First-principles data

With r²SCAN+rVV10, we obtain for a surface O atom (bonded to 2 Cu, and to Si of the adsorbate; 0.1 Å above the adsorbate-free surface's top heavy atom) beside reacted Si2H6 (split into SiH3 (on Cu and O) and SiH3 (on Cu)) on bare Cu2O (111) substrate (coverage 0.81 per nm²) (remark: another termination may be more stable; the surface is metastable, as it has a lower form; includes a rearrangement of the slab; other products may be lower) a shortest bond length O-Cu of 1.84 Å, a longest bond length O-Cu of 2.05 Å and a bond length O-Si (to the adsorbate) of 1.63 Å.